First-principles data

At the r2SCAN+rVV10//rev-vdW-DF2 level, SiHOC(CF$_3$)(CHC(CF$_3$)(O))* on Rh(100) (remark: the same calculation in rev-vdW-DF2 missed its lab check; some starts fell apart, so it may be short-lived) shows a formation energy relative to H$_2$O(g), CH$_4$(g), SiH$_4$(g), HF(g) and H$_2$(g) of 5.77 eV. At the RPBE//rev-vdW-DF2 level, CHC adsorbed on tetragonal MoSi$_2$(110) with mixed Mo/Si termination (remark: the same calculation in rev-vdW-DF2 missed its lab check) shows a formation energy (reference species: CH$_4$(g), H$_2$(g)) of 3.32 eV.